Sn on Ge's site next to interstitial H in diamond-cubic Ge in Fd-3m (at the measured lattice, charge 0, spin 1/2, about C3v symmetry, nucleus: Ge with 4 Ge at 2.44 to 2.45 Å and 1 H at 2.77 Å, 3.97 Å from the atom with the most spin, mean of 3 alike) was studied in HSE (remark: this charge is never the stable one; sensitive to the k-mesh; the isotropic part lacks core polarization), where its ⁷³Ge isotropic HF parameter a equals -24.3 MHz and its anisotropic ⁷³Ge hyperfine coupling constant b (A∥ = a + 2b) equals -2.54 MHz. 2H-MoTe2 (P63/mmc) with As on 6.25% of the Te sites (1.6×10²¹ cm⁻³) (bulk layered crystal, periodic array of neutral dopants, at the undoped r2SCAN+rVV10 lattice, no spin-orbit coupling) was studied in LAK on r²SCAN+rVV10 geometries (remark: not checked against measurements; its carriers are neither clearly free nor bound; the valence band edge is ill-defined), where its shift of the lowest VBM sublevel (doped − undoped) equals -0.386 eV, its share of the valence-band-edge spectral weight in the lowest split level equals 34 %, its dopant-induced energy shift of the second-lowest-lying state split from the valence-band edge equals 0.440 eV and its spectral weight (SW) of the second lowest of the levels split from the top of the valence band equals 61 %. Within HSE, Be on Al's site next to interstitial H in wurtzite AlN in P63mc (charge -1, spin 1/2, about Cs symmetry, nucleus: N with 1 Be at 1.86 Å, 3 Al at 1.87 to 1.91 Å and 1 H at 2.01 Å, 2.01 Å from the atom with the most spin, mean of 2 alike) (remark: this charge is never the stable one) is found to have a ¹⁴N isotropic hyperfine coupling constant of 19.4 MHz, a nitrogen-14 anisotropic hyperfine parameter (A∥ − a)/2 of 4.59 MHz, a ¹⁴N NQCC of 0.34 MHz, a quadrupolar asymmetry parameter ηQ of 0.35, a Voronoi spin population of the atom of 0.086 electrons and a site-projected net spin of s character (PAW sphere) of 0.007 electrons. B on In's site next to interstitial H in zinc-blende InP in F-43m (charge -1, C3v symmetry, local vibrational mode: the 2nd highest of 7 found about its light atoms, a bend or wag of H across its bond to B, 2-fold degenerate) was studied in HSE06 at r²SCAN's lattice (remark: the defect has a further local mode, which wasn't calculated), where its ω_harm (64-site cell, 1 k-point) equals 981 1/cm.